First-principles data

Compound & Space group & Case & Method & Remark & Result \\
\hline
intermetallic VRh$_{2}$Pt & Ama2 & - & DFT-r2SCAN & - & average DOS within approximately ±0.4 eV of the Fermi level 0.795 states/eV per atom \\
Mg2In9Sn & P4/mmm & neutral In vacancy (site 4 of 4), 24-atom cell & DFT-r2SCAN & - & average DOS within approximately ±0.4 eV of the Fermi level 0.425 states/eV per atom \\
intermetallic Co$_{3}$Ni$_{5}$ & P2/m & neutral Ni-site vacancy (site 3 of 3), supercell of 32 atoms & DFT-HSE06 & doubtful: the cells may be in different spin or electronic states, so their differences needn't come from the stated change & average DOS within approximately ±0.4 eV of the Fermi level 0.299 states/eV per atom; spin polarization near the Fermi level -33.29 %; total spin magnetic moment of the cell 38.97 μB; max. atomic spin moment m$_{s}$ 2.202 μB \\
ScNi2P2 & I4/mmm & neutral Sc-on-Ni antisite, 25-atom cell & DFT (LDA) & - & average DOS within approximately ±0.4 eV of the Fermi level 0.418 states/eV per atom \\
titanium silicide (Ti$_{3}$Si$_{2}$) & P4/mbm & - & r2SCAN+rVV10 & - & average DOS within approximately ±0.4 eV of the Fermi level 0.729 states/eV per atom \\
intermetallic YPtGa$_{4}$ & Cmcm & - & r2SCAN+SOC & - & average DOS within approximately ±0.4 eV of the Fermi level 0.258 states/eV per atom \\
intermetallic Mg$_{2}$ZnGa$_{9}$ & P4/mmm & - & HISS & - & average DOS within approximately ±0.4 eV of the Fermi level 0.296 states/eV per atom \\
Ba$_{2}$FeTaO$_{6}$ (barium iron tantalate) & P4/mmm & S substituting for O (next to 2 Ta), 1 in every 24 substituted & DFT-r2SCAN & not the ground state & average DOS within approximately ±0.4 eV of the Fermi level 0.126 states/eV per atom; spin polarization near the Fermi level -64.97 %; max. atomic spin moment m$_{s}$ 3.980 μB \\